First-principles data

According to r2SCAN with HSE06 band edges, Ta in an interstitial position (Taᵢ) in luzonite Ga₃AlAs₄ (space group P4̄3m) (chemically ordered alloy) (remark: a lower state may be missing; a charge may not be stable) has a lower limit of the stable charge states of -1 e.
According to r2SCAN, interstitial B in VC (space group Fm-3m) (most stable site, B next to 4 C and 4 V) (remark: run without spin, though r2SCAN would give the crystal moments) has a Bader charge on B of 1.17 e and a boron atomic volume V from Bader partitioning of 3.1 Å3.
At the r2SCAN level, a substitutional Si impurity at the Ge site paired with a substitutional F impurity at the O site (Si(Ge)–F(O)) in rutile germanium dioxide (charge +1, C2v symmetry, local vibrational mode: the highest of 2, mostly of atoms other than the defect's Si and F) (remark: its lab check passed, but had no case like this; may lie within the host's longitudinal optical band) shows a change in harmonic wavenumber when the defect's silicon-28 atom is replaced by silicon-30 of -2.2 cm-1 and a harmonic wavenumber shift Δν for ¹⁸O-for-¹⁶O substitution at one oxygen atom 1.70 Å from the defect's silicon of -28.3 cm-1.
At the HSE06 on r2SCAN geometries level, a Zn atom (bonded to 5 O; 3.96 Å from the defect) at interstitial H (charge -1; as H on metal; nearest metals Zn at 1.7 Å, Zn at 2.0 Å, Zn at 2.4 Å, Zn at 2.5 Å and Zn at 2.9 Å) in amorphous Ga-Zn oxide (Ga:Zn = 1:5) (remark: such values missed their lab check; a learned potential made the glass; usually not the lowest form at this charge) shows a ⁶⁷Zn C_Q of -11.7 MHz.
According to r2SCAN+rVV10, the band of the bend of OH bonded to Si (mixed with the Si-O stretch of OH bonded to Si; motion of the slab's own bonds; one mode per cell) at the reacting site before the step O-SiMe3* + SiH2(NEt2)2 → O-SiH2(NEt2)* + SiMe3(NEt2) (earlier: SiMe3(NMe2) binds at O-H and loses NMe2 as HNMe2) on α-cristobalite SiO2(101) with 4.9 single silanols per nm² (1.6 nm² cell) (remark: such values missed their lab check in r2SCAN+rVV10) has a harm. freq. of 980 cm-1.
At the HSE06 on r2SCAN geometries level, an extra Ni atom in amorphous Zr2Al2O7 (charge 0, mean over cells) (remark: not checked against measurements; a learned potential made the glass; charge or spin leaves the guest in some cells; an electronic state is unsure) shows an activation barrier for moving 10 Å from the ground-state site of 1.84 eV.
According to r2SCAN+rVV10//rev-vdW-DF2, the reaction Hf(CH3O)(MeCp)* → Hf(CH3O)* + (MeCp)* on Si-terminated HfSi(210) (axes b < c < a) (remark: the same calculation in rev-vdW-DF2 missed its lab check; DFT didn't follow the whole path) has an activation energy from the adsorbed reactant of 2.31 eV.
At the optB88-vdW//rev-vdW-DF2 level, the reaction Ti(CH3CH(CH3)O)4* → Ti(CH3CH(CH3)O)3* + CH3CH(CH3)O* on Si-terminated C54-TiSi2(111) precovered with 8.8 Si per nm² (surface cell area 1.82 nm²) (remark: the same calculation in rev-vdW-DF2 missed its lab check on clean surfaces' barriers; the search may have missed a lower arrangement of the layer; the path may rise further; only an estimate, as no saddle converged) shows an activation energy from the adsorbed reactant of 0.37 eV and a TS energy vs. gas-phase reactant of -1.59 eV.
At the LAK with a full core hole on r2SCAN geometries level, an O atom (of a hydroxyl; neighbours Zn at 1.96 Å (which has 4 O), In at 2.13 Å (5 O); H at 0.966 Å; 0.97 Å from the defect) at interstitial H (charge +1; as a hydroxyl; nearest metals Zn at 2.5 Å, In at 2.7 Å, Ga at 3.2 Å, Ga at 3.4 Å and Zn at 3.5 Å) in low-density amorphous InGaZnO₄ (5.24 g/cm³) (convolved with a 1 eV broadening function, energies calibrated on the observed peak of ZnO) (remark: such values missed their lab check; a learned potential made the glass) shows a rising-edge energy at 0.25 Mb in the O K-edge absorption spectrum of 533.23 eV, an O K-edge absorption centroid position in the 528–548 eV window of 539.28 eV, a photon energy of the 1st of 4 absorption maxima at the oxygen K edge of 535.4 eV, an O K-edge NEXAFS peak energy (2nd peak out of 4) of 539.1 eV, an E_peak (O K-edge absorption, peak 3 of 4) of 542.9 eV and an E_peak (O K-edge XAS, peak 4 of 4) of 545.5 eV.
According to harmonic transition-state theory on rev-vdW-DF2, the reaction Ir(hfac)(CO)2* → Ir(CO)2* + hfac* on Ir(111) precovered with 5.0 O per nm² (1.61 nm² cell, hfac: hexafluoroacetylacetonate) (remark: this method missed its lab check on clean surfaces' barriers; the barrier may be far too high, as the path may not begin at the reactant's lowest pose; DFT didn't follow the whole path; may be too fast, as any rise to the separated fragments isn't counted) has a log10 k_fwd (s⁻¹) at 200 °C of -2.3, a log10 k_fwd (s⁻¹) at 300 °C of 0.2, a log10 k_fwd (s⁻¹) at 400 °C of 2.0 and a log₁₀ of the reaction probability per gas-surface collision at 300 °C, without blocking by the layer of 0.0.
According to r2SCAN, cobalt at the coincidence-lattice interface of iridium (111) with the nitrogen-terminated (0001) face of WC-type TaN (most stable interstitial site, one solute atom per 1.02 nm², matched at 16:13 surface cells, rotated by 13.9°, TaN strained by 2.7% and 2.7%) (remark: not checked against measurements; an idealized interface, with no sites tried inside the TaN) has a segregation energy from substitutional solution in bulk iridium (negative when the solute is bound) of -0.58 eV.
According to r2SCAN, the 6 Ga atoms in amorphous phase of In-Ga-Zn-O with 10:1:1 cation stoichiometry (defect-free, melt-quenched sample 7) (remark: such values missed their lab check; a learned potential made the glass) has an average absolute nuclear quadrupole coupling constant C_Q of ⁷¹Ga across all sites of 14.6 MHz and a ⁷¹Ga QCC C_Q (mean magnitude over the 4 atoms with oxygen coordination number 4) of 13.1 MHz.
At the rev-vdW-DF2 level, an ordered monolayer of the amine C18H39N (R-NH2 → RNH2*, R = octadecyl) on bare Ag(111) (3.97 molecules per nm², 2 per cell) (remark: this kind of calculation missed its lab check; not every molecule is bonded to the surface) shows a height of the monolayer's topmost atom above that of the uncoated surface, excluding hydrogen atoms of 17.8 angstrom.
At the PBEsol level, H atom adsorption on the (100) surface of titanium nitride (space group Fm3̄m) (H adsorbed in the middle of the terrace on unreconstructed vicinal (501), binding to 1 terrace Ti, 10.5 Å wide terraces, one H every 8.4 Å along the [010] step direction) (remark: converged only to about 0.04 eV) shows a change in work function (Φ − Φ_clean) of 0.62 eV.
At the HISS level, H in an interstitial position paired with a substitutional Mg impurity at the Al site (Hᵢ–Mg(Al)) in corundum (alumina) (total magnetic moment 0 μB for q = 0 and 1 μB for q = -1, metastable configuration at q = 0) (remark: one charge is never the lowest (negative U); from an extrapolated curve; such values missed their lab check) shows a reorganization energy in charge state -1, from the optimized geometry of charge state 0 of 4.72 eV.
According to r2SCAN+rVV10 on rev-vdW-DF2 geometries, an ordered monolayer of the sulfonic acid C12H26O3S (R-SO3H → RSO3* + ½ H2, R = dodecyl) on clean Ni(111) (Γ = 3.21 molecules nm⁻², 1/cell) (remark: not checked against measurements) has a SAM formation energy per molecule vs the unfunctionalized surface and gas-phase precursor (negative if exothermic) of -2.42 eV and a work function of the bare surface of 5.02 eV.
At the RPBE//rev-vdW-DF2 level, H loss from Ta(CH₃)₃(NH₂)Cl₂* to give Ta(CH₃)₃(NH)Cl₂* and H* on the N-terminated (101̄1) facet of epsilon-TaN (remark: this method puts whole depositions too far uphill; a bond is so stretched that an adsorbate may be little more than its pieces; a pose with a barely broken bond is lower) shows a ΔEr (each adsorbed species calculated separately) of -1.05 eV.
According to PBEsol on r2SCAN+rVV10 geometries, a free-standing (111) film of 10 cation layers cut from polar orthorhombic (Pca21) Hf0.5Zr0.5O2 (polar axis c, Hf and Zr in alternate planes, with 1 × (OH⁻ added on the positive face and H⁺ added on the negative face) per 45 Å² cell) (remark: not checked against measurements) has an E_surf (mean of both faces, relative to the crystal and free H2O at 0 K) of 0.97 J/m², an E_rel w.r.t. monoclinic P21/c bulk and H₂O(g) at 0 K of 192.2 meV per cation, a total energy of the corresponding bulk phase relative to the bulk m-phase (P21/c) of 55.2 meV per cation and an energy of reaction of the pristine film with H₂O, per charge pair formed on its faces (negative if exothermic) of -3.005 eV.
According to r2SCAN, an H atom (neighbours Ga at 1.58 Å (which has 3 O), Ga at 2.10 Å (4 O); nearest O at 2.48 and 2.59 Å) at an O vacancy holding one H (charge +1; as H on metal; the missing O was bonded to 2 Ga and 1 Zn; nearest metals Ga at 1.7 Å, Zn at 2.2 Å, Ga at 2.2 Å, Zn at 2.8 Å and Ga at 3.2 Å) in amorphous phase of In-Ga-Zn-O with 2:3:1 cation stoichiometry (remark: such values missed their lab check, which had only other elements; a learned potential made the glass; includes a lasting rearrangement of the glass) has a ²H quadrupole coupling constant C_Q of 0.082 MHz and an EFG tensor asymmetry of 0.10.
According to transition-state theory with Eckart tunneling on ωB97M-V//ωB97X-D3(BJ), the gas-phase protolysis Ni(CH2CHCH2)Cp + (CH3)2NNH2 → Ni(CH3N(CH3)NH)Cp + CH3CHCH2 (remark: this method missed its lab check on rates) has a log₁₀ of the second-order rate constant (cm³ molecule⁻¹ s⁻¹) in the infinite-pressure limit at 100 °C of -26.1, a log₁₀ of the second-order rate constant (cm³ molecule⁻¹ s⁻¹) in the infinite-pressure limit at 200 °C of -24.1, a log₁₀ of the second-order rate constant (cm³ molecule⁻¹ s⁻¹) in the infinite-pressure limit at 300 °C of -22.7 and a log₁₀ of the second-order rate constant (cm³ molecule⁻¹ s⁻¹) in the infinite-pressure limit at 400 °C of -21.6.
According to rev-vdW-DF2//r2SCAN+rVV10, a neutral Bi atom on Si's site in Br-covered Si(001)-2×1 (2.36 nm² surface cell) (remark: r2SCAN+rVV10 missed its lab check) has a segregation energy from the ninth to the top atomic layer, negative if favourable of -0.60 eV, a ΔE_seg (L9 → L2), <0 favourable of -0.25 eV, a segregation energy from the ninth to the third atomic layer (between the dimer rows), negative if favourable of -0.14 eV, an energy change on moving the atom from the ninth to the third layer, beneath a dimer row of 0.02 eV, an E_seg(9→4), inter-row site, negative = favourable of -0.18 eV and a ΔE_seg (L9 → L4, sub-dimer-row site), <0 favourable of 0.11 eV.
According to ωB97M-V/SMD//B3LYP-D4, TS2 of the water-mediated Si-Si bond cleavage in aqueous solution for the silicon model cluster Si(SiH₃)F₂-SiH₃ (6 further explicit waters, in pure water, associative path; at this point: Si-Si breaks) has a Wiberg bond index of the Si–Si bond to the leaving group of 0.12, a net atomic charge of the silicon centre from intrinsic atomic orbitals of 1.59 e and a charge of the departing Si atom in the intrinsic atomic orbital basis of -0.28 e.
According to PBEsol ΔSCF on r2SCAN+rVV10 geometries, a surface Pd atom (bonded to 9 Pd, and to C of the adsorbate; 0.1 Å above the adsorbate-free surface's top heavy atom; one of 2 alike) beside intact adsorbed aniline on clean Pd(111) (adsorbed at a surface density of 0.95 × 10¹⁴ per cm²) (remark: its lab check passed, but had no case like this) has a Pd 3d5/2 core-level binding energy (CLBE, Fermi-level reference, aligned to one measured peak) of 335.40 eV and a Pd 3d5/2 relative binding energy (substrate line set to zero) of 0.31 eV.
At the transition-state theory with Eckart tunneling on r2SCAN-D4//ωB97X-D3(BJ) level, the gas-phase oxidative addition Rh(EtCp)(CO) + H2O → RhH(EtCp)(OH)(CO) (remark: the same calculation in ωB97M-V missed its lab check on rates; may be far slower at low pressure) shows a log₁₀ of the second-order rate constant (cm³ molecule⁻¹ s⁻¹) in the infinite-pressure limit at 100 °C of -12.4, a log₁₀ of the second-order rate constant (cm³ molecule⁻¹ s⁻¹) in the infinite-pressure limit at 200 °C of -12.8, a log₁₀ of the second-order rate constant (cm³ molecule⁻¹ s⁻¹) in the infinite-pressure limit at 300 °C of -12.9 and a log₁₀ of the second-order rate constant (cm³ molecule⁻¹ s⁻¹) in the infinite-pressure limit at 400 °C of -13.0.
At the HSE06 on r2SCAN+rVV10 geometries level, AlSe/SnS₂ bilayer with AlSe in the GaSe structure on top, antiparallel, AbC BaaB stacking (stacking listed bottom to top, anions in uppercase, layers strained to a common in-plane lattice constant) (remark: not checked against measurements) shows a calculated electronic band gap of 1.35 eV.
At the PBEsol on HSE06 geometries level, S on O's site next to a vacancy of Zn in wurtzite ZnO (space group P63mc) (charge +1, spin 1/2, about C1 symmetry, nucleus: Zn with 3 O at 1.92 to 1.93 Å and 1 S at 2.69 Å, 2.69 Å from the atom with the most spin) shows a CQ(⁶⁷Zn) of 43.3 MHz and a spin density integrated over the atom's Voronoi cell of 0.063 electrons.
At the r2SCAN+rVV10 level, a single Ta adatom on monolayer WSe₂ shows a shortest interatomic distance to Se at the top of the lowest hopping barrier of 2.55 angstrom, a saddle-point height over the outermost atom of the clean surface, lowest-energy hopping path of 1.90 angstrom, a Bader charge at the transition state of the lowest-barrier hop of 0.59 e and a magnitude of the adatom's Hirshfeld magnetic moment (spin only) at the easiest hop's transition state of 3.54 μ_B.
According to r2SCAN+rVV10//rev-vdW-DF2, decomposition of adsorbed CH₃N(CH)CH to adsorbed CH₃NCH and adsorbed CH on the Pt(111) surface (remark: the same calculation in rev-vdW-DF2 missed its lab check) has an activation energy from the adsorbed reactant of 1.16 eV.
According to r2SCAN+rVV10, an α-In2Se3-type monolayer of GaInTe3 (Te-Ga-Te-In-Te from the bottom) (the polar form is the one with its fourfold metal below, in a form that is polar, but stacked as AbBaC, on its own relaxed lattice) (remark: not checked against measurements; the gap closes away from the polar form, so it's sensitive to the k-mesh) has a ΔE_tot w.r.t. the polar polymorph of 10.44 meV per 5-atom cell.
At the RPBE ΔSCF on r2SCAN+rVV10 geometries level, a W atom (bonded to O and 4 Cl, and to Ni of the surface) of intact adsorbed WOCl4 on clean NiAl(110) (adsorbed at a surface density of 1.08 × 10¹⁴ per cm²) (remark: not checked against measurements; partly dissociated, with a bond stretched by over 18%; less sure for a transition metal in a compound) shows a ΔBE(W 4f7/2) vs. W bonded to O and 4 Cl in WOCl₄(g) (adsorbate-free surface work function added) of -5.04 eV.
According to HSE06, Pt interstitial migration in sinoite (disilicon dinitride oxide) (path: the lowest for long-range travel along one line, charge 0) (remark: a rival form or path lies close; not checked against measurements) has a lowest principal value of the elastic dipole difference, saddle point minus orientation-averaged ground state (positive = expansive) of -0.5 eV, a ΔP2 (ΔP1 ≤ ΔP2 ≤ ΔP3), principal values of the saddle-point elastic dipole minus the orientation-averaged ground-state dipole, positive = expansive of 0.7 eV and a ΔP_max, largest principal elastic dipole of the transition state after subtracting the orientation-averaged ground-state dipole (positive for dilatation of the crystal) of 3.7 eV.
At the TASK on r2SCAN geometries level, β-Ga2O3 (C2/m) with Se on 4.17% of the Ga sites (1.6×10²¹ cm⁻³) (periodic array of neutral dopants, site beside 4 O, at the undoped r2SCAN lattice, site symmetry m, no spin-orbit coupling) (remark: not checked against measurements; another form is close in energy, and other methods may prefer it) shows a calculated average energy of the spin-minority Se p gap state, referenced to the valence-band maximum of 3.34 eV, a calculated bottom of the minority-spin Se p level in the gap above the valence band edge of 3.31 eV, a calculated top of the minority-spin Se p level in the gap above the valence band edge of 3.37 eV, a filling of the minority-spin Se p level in the gap of 0.0 % and a fraction of the minority-spin Se p in-gap state localized on Se of 54 %.